tetragonal Fe₂ErGe₂ (I4/mmm, No. 139) / DFT-r2SCAN / g(E_F) 0.31 per eV per atom
rhombohedral AlCo₄Ge₃ (R3, No. 146) / DFT-r2SCAN / g(E_F) 0.20 per eV per atom
cubic RhRb₂Cl₆ (Fm3̄m, No. 225) / r2SCAN+rVV10 / g(E_F) 0.74 per eV per atom
monoclinic IrRh₅V₆ (C2/m, No. 12) / DFT-r2SCAN / g(E_F) 0.51 per eV per atom
rhombohedral RhNi₂Sr (R3̄m, No. 166) / DFT-r2SCAN / g(E_F) 1.57 per eV per atom
tetragonal Sn₈AlLa₂ (P4/mmm, No. 123) / DFT-r2SCAN / g(E_F) 0.52 per eV per atom
LaTaSn (P4/nmm) / DFT-r2SCAN / g(E_F) 0.39 per eV per atom
monoclinic AuPtBaSb₂ (P2₁/m, No. 11) / r2SCAN+rVV10 / g(E_F) 0.48 per eV per atom
orthorhombic Bi₂RhCa (Cmcm, No. 63) / r2SCAN+rVV10 / g(E_F) 0.30 per eV per atom
CrMn2Ru (P4/mmm) / DFT-r2SCAN / g(E_F) 0.30 per eV per atom
NiRh3Se8 (C2/m) / r2SCAN+rVV10 / g(E_F) 0.47 per eV per atom
cubic Cd₂PtLi (Fm3̄m, No. 225) / DFT-r2SCAN / g(E_F) 0.31 per eV per atom
monoclinic Ti₂ZrScN₄ (P2/m, No. 10) / DFT-r2SCAN / g(E_F) 0.37 per eV per atom
trigonal MgBiTeO₆ (P3̄1c, No. 163) / DFT-r2SCAN / g(E_F) 0.25 per eV per atom
hexagonal AgMg₃ (P6₃/mmc, No. 194) / DFT-r2SCAN / g(E_F) 0.29 per eV per atom
rhombohedral Pt₃Ir (R3̄m, No. 166) / DFT-r2SCAN / g(E_F) 1.51 per eV per atom